r²SCAN gives K2Mg(CO3)2 in R-3m (no spin) a ΔE_f of -2.1 eV per atom.

HSE predicts that LuAlWO₆ (lutetium aluminum tungsten oxide) in P312, #149 has a ΔE_f of -2.9 eV per atom.

r²SCAN gives MnFe₄CoSi₂ (manganese iron cobalt silicide) in R3m, #160 a ΔE_f of -0.2 eV per atom.

r²SCAN predicts that AsCaFe₂N in Cmcm, #63 has a ΔE_f of -0.7 eV per atom.

HSE gives CdBeBr₄ (cadmium beryllium bromide) in P4̄2c, #112 a ΔE_f of -1.1 eV per atom.

r²SCAN gives CuAuSn in I4/mmm a ΔE_f of -0.1 eV per atom.

r²SCAN+rVV10 gives Ge₂MgO₆Pb in C2/c, #15 a ΔE_f of -2.0 eV per atom.

r²SCAN gives Ta₄CoAs (tantalum cobalt arsenide) in I422, #97 a ΔE_f of -0.4 eV per atom.

r²SCAN+rVV10 gives NaScSeTe in P3m1, #156 a ΔE_f of -1.6 eV per atom.

r²SCAN+rVV10 gives Ba₃H₂O₁₀Sn₃ in Pm, #6 a ΔE_f of -2.2 eV per atom.

r²SCAN gives antiperovskite Lu3AlC in Pm-3m a ΔE_f of -0.6 eV per atom.

r²SCAN gives K2MnO2 in Ibam a ΔE_f of -1.6 eV per atom.

r²SCANh predicts that defect chalcopyrite zinc thiogallate has a ΔE_f of -0.9 eV per atom.

r²SCAN predicts that CaReB4 in Cmmm has a ΔE_f of -0.4 eV per atom.

r²SCAN+rVV10 predicts that TlAgHgTeSe in Pnma (no spin) has a ΔE_f of -0.2 eV per atom.

GGA-PBE predicts that lithium perrhenate in R3̄m, #166 has a ΔE_f of -1.9 eV per atom. Measurements on LiReO4 (phase not stated) find a formation enthalpy of -253.4 kcal/mol (298 K).

r²SCAN predicts that YCuTe₂ (yttrium copper telluride) in Pnma, #62 has a ΔE_f of -1.1 eV per atom.

r²SCAN predicts that Mn₂Fe₆C (manganese iron carbide) in Fm3̄m, #225 has a ΔE_f of 0.2 eV per atom.

r²SCAN gives the Li-Lu-Cd compound LiLuCd₂ in Fm3̄m, #225 a ΔE_f of -0.2 eV per atom.

r²SCAN+U predicts that Cu₃Fe₄ScO₁₂ (copper iron scandium oxide) in Im3̄, #204 has a ΔE_f of -1.5 eV per atom.

r²SCAN predicts that As₃GeNb₄ in C2, #5 has a ΔE_f of -0.6 eV per atom.

GGA-PBE predicts that high-temperature barium metasilicate has a ΔE_f of -3.0 eV per atom. As measured, it has a formation enthalpy of -1623.6 kJ/mol (298 K).

DFT-LDA predicts that La₂GaGe₂ (lanthanum gallium germanide) in Cmcm, #63 has a ΔE_f of -0.8 eV per atom.

GGA-PBE predicts that CrFe₂B₂ (chromium iron boride) in P4/mbm, #127 has a ΔE_f of -0.2 eV per atom.

r²SCAN predicts that Rh2PdH5 in P3m1 has a ΔE_f of 0.0 eV per atom.

HSEsol gives Cl₆Fr₂NaSb in P6₃mc, #186 a ΔE_f of -1.6 eV per atom.

r²SCAN predicts that NaScPt2 in Fm-3m has a ΔE_f of -0.8 eV per atom.

r²SCAN predicts that ZnHfF₆ (zinc hafnium fluoride) in R3̄, #148 has a ΔE_f of -3.5 eV per atom.

r²SCAN predicts that KAgBi₂O₄ (potassium silver bismuth oxide) in C2/m, #12 has a ΔE_f of -1.1 eV per atom.

r²SCAN+U predicts that MnInBr₃ (manganese indium bromide) in Pnma, #62 has a ΔE_f of -1.1 eV per atom.

r²SCAN+rVV10 gives Na₂PdAs₂ (sodium palladium arsenide) in Cmcm, #63 a ΔE_f of -0.5 eV per atom.

r²SCAN+D4 gives Li₂YBiI₆ (lithium yttrium bismuth iodide) in Pm, #6 a ΔE_f of -1.2 eV per atom.